Calculated properties

[DFT (r2SCAN)] HfZrO4 (Pc), F on O's site next to interstitial H, polar orthorhombic phase, Hf and Zr in alternate (001) planes, charge -2, at a 3-fold site of O, C1 symmetry: d_min(H–Zr) at the defect (96-atom host supercell, 1 k-point) = 1.913 Å, F-Hf bond distance at the defect in the 96-site cell with one k-point = 2.178 Å, total spin moment m_spin = 0 μ_B